Computed values

## MgZn₂O₃ [Cm], Cm ordering, 44% unlike pairs
PBE results
crystallographic density D_x: 4.564 g/cm3
average distance from each atom to its closest neighbor: 1.992 Å
lattice parameter a: 10.81 Å
b-axis length: 3.275 Å
lattice constant c: 9.216 Å
cell angle beta (conventional cell): 115.1 deg